First-principles data

formula; space group; system; theory; remark; result
Cs₂GeCl₄Br₂; I4/mmm; -; SCAN; doubtful; hole mass (harmonic mean over directions) 1.496 m_e
Co₃RhTe₄Br₄; R3m; -; rVV10; doubtful; hole mass (harmonic mean over directions) 1.453 m_e
scandium indium chromium oxide (Sc₃InCr₂O₁₂); Amm2; -; LDA+U; doubtful; hole mass (harmonic mean over directions) 2.042 m_e
ZnAl₂SiAs₄; I-42m; -; HSE06 hybrid DFT; -; "hole mass (harmonic mean over directions) 0.269 m_e; shear modulus (Hill average) 45.54 GPa; Young's modulus (Hill average) 113.8 GPa; elastic constant C11 118.0 GPa; elastic constant C12 53.25 GPa; elastic constant C13 55.43 GPa"
strontium gallium tantalum oxide (SrGaTaO₅); C2/c; -; r2SCAN meta-GGA; -; hole mass (harmonic mean over directions) 2.589 m_e
Na₂Li₂MgZnTe₄; Cm; -; r2SCAN meta-GGA; -; "hole mass (harmonic mean over directions) 0.581 m_e; shear modulus (Hill average) 14.56 GPa; Young's modulus (Hill average) 36.88 GPa; energy of mixing from NaLiZnTe2 and NaLiMgTe2 in the P3m1 structure 2.333 meV/atom; Poisson's ratio (Hill average) 0.266; longitudinal speed of sound in a polycrystal 3.370 km/s"
strontium manganese tin oxide (Sr₂Mn₂SnO₈); C2/m; -; DFT (PBEsol); doubtful; hole mass (harmonic mean over directions) 8.861 m_e
Cd2Zn3S4Se; Imm2; -; DFT-LDA; -; hole mass (harmonic mean over directions) 0.323 m_e
MgAlGaSe₂Te₂; C2; -; r2SCAN meta-GGA; doubtful; hole mass (harmonic mean over directions) 0.406 m_e
ZnCdSi₂As₄; I-4; -; GLLB-SC; -; hole mass (harmonic mean over directions) 0.206 m_e
Hf2FePtSb2; I-42d; -; DFT (PBEsol); -; "hole mass (harmonic mean over directions) 1.177 m_e; shear modulus (Hill average) 74.03 GPa; Young's modulus (Hill average) 191.5 GPa; elastic constant C11 252.3 GPa; elastic constant C12 109.5 GPa"
cesium sodium arsenide (Cs₂NaAs); P6₃/mmc; -; HSEsol; -; hole mass (harmonic mean over directions) 2.405 m_e
NaCl-type barium oxide; -; -; vdW-DF-C09; -; hole mass (harmonic mean over directions) 0.967 m_e
digallium pentatelluride; C2/m; -; r2SCAN+D3(BJ); -; "hole mass (harmonic mean over directions) 0.292 m_e; shear modulus (Hill average) 13.52 GPa; Young's modulus (Hill average) 33.57 GPa"
InAl₃P₃As; Pm; -; DFT (PBEsol); -; "hole mass (harmonic mean over directions) 0.357 m_e; shear modulus (Hill average) 39.08 GPa; Young's modulus (Hill average) 100.4 GPa; Poisson's ratio (Hill average) 0.285; Vickers hardness (empirical estimate) 5.901 GPa; longitudinal speed of sound in a polycrystal 6.179 km/s"
potassium niobate; Amm2; -; DFT (PBEsol); doubtful; hole mass (harmonic mean over directions) 1.590 m_e
WSTe; Pm; sheet, 1 layer; rVV10; -; hole mass (harmonic mean over directions) 0.456 m_e
berndtite (tin disulfide); P-3m1; free-standing 2D crystal, 1 layer; rev-vdW-DF2; -; hole mass (harmonic mean over directions) 0.469 m_e
InGa₂P₂Sb; Cm; -; SCAN+rVV10; -; hole mass (harmonic mean over directions) 0.108 m_e
HfTeSe4; P2/m; sheet, 2 layers; vdW-DF2; doubtful; hole mass (harmonic mean over directions) 0.445 m_e
half-Heusler NbCoGe; -; -; DFT (PBEsol); doubtful; hole mass (harmonic mean over directions) 0.567 m_e
GaB4As5; Imm2; -; DFT (PBEsol); doubtful: the gap is so narrow that the bands may be inverted; hole mass (harmonic mean over directions) 0.268 m_e
Sn2Ge3Se2Te3; R3m; -; r2SCAN meta-GGA; -; hole mass (harmonic mean over directions) 0.344 m_e
Ga₂AlInSe₂S₂; Cm; -; rev-vdW-DF2; -; hole mass (harmonic mean over directions) 0.305 m_e